Task: estimate the PBEsol result for Co3NiSi8 [I4/mmm] (+2% biaxial strain in the (001) plane).
Answer: electronic density of states near the Fermi level (within about 0.4 eV) 0.282 states/eV per atom

Task: estimate the r²SCAN result for Pb<sub>3</sub>ZrNb<sub>2</sub>O<sub>9</sub> [Cm, No. 8].
Answer: electronic density of states near the Fermi level (within about 0.4 eV) 0.298 states/eV per atom

Task: estimate the BLYP result for TiPdNi<sub>2</sub>Si<sub>8</sub> [Cmmm, No. 65].
Answer: electronic density of states near the Fermi level (within about 0.4 eV) 0.426 states/eV per atom

Q: What does PBE give for SiSb<sub>2</sub> [Pa-3, No. 205]?
A: The electronic density of states near the Fermi level (within about 0.4 eV) is 0.413 states/eV per atom.

Q: What does PBE+D3(BJ) give for WMo<sub>2</sub>VS<sub>8</sub> [P3m1, No. 156] (+1% strain applied along the [11-20] axis)?
A: The electronic density of states near the Fermi level (within about 0.4 eV) is 0.154 states/eV per atom, the spin polarization ratio near the Fermi energy is -23.13 %, the max. atomic spin moment m<sub>s</sub> is 0.704 μ_B, the E<sub>strain</sub> is 1.009 meV per atom and the axial stress under uniaxial loading (tensile positive) is 2.033 GPa.

Task: estimate the PBEsol result for Ti2NbCo9 [Cmmm] (+2.4% uniaxial strain along [100]).
Answer: electronic density of states near the Fermi level (within about 0.4 eV) 1.340 states/eV per atom, E<sub>strain</sub> 6.302 meV per atom and axial stress under uniaxial loading (tensile positive) 7.613 GPa

Task: estimate the PBE result for Cd<sub>2</sub>Bi<sub>2</sub>O<sub>7</sub> [C2/m, No. 12] (remark: doubtful).
Answer: electronic density of states near the Fermi level (within about 0.4 eV) 0.086 states/eV per atom

Task: estimate the r²SCAN+rVV10 result for monoclinic ReMo₃S₅Se₃ [Pm, #6] (+1.5% biaxial strain in the (001) plane, other dimensions held).
Answer: electronic density of states near the Fermi level (within about 0.4 eV) 0.281 states/eV per atom

Q: What does PBE+D3(BJ) give for TaMo2ReS8 [P3m1]?
A: The electronic density of states near the Fermi level (within about 0.4 eV) is 0.368 states/eV per atom, the spin polarization ratio near the Fermi energy is 9.92 % and the max. atomic spin moment m<sub>s</sub> is 0.355 μ_B.

Task: estimate the PBE result for ordered WNbS<sub>3.5</sub>Se<sub>0.5</sub> [Pm, No. 6].
Answer: electronic density of states near the Fermi level (within about 0.4 eV) 0.430 states/eV per atom

Q: What does LDA give for Cr<sub>7</sub>MoN<sub>8</sub> [Cm, No. 8] (+1.5% (001) biaxial strain) (remark: doubtful)?
A: The electronic density of states near the Fermi level (within about 0.4 eV) is 0.617 states/eV per atom.

Task: estimate the PBE result for CoNiAl<sub>4</sub> [P4/nmm, No. 129].
Answer: electronic density of states near the Fermi level (within about 0.4 eV) 0.557 states/eV per atom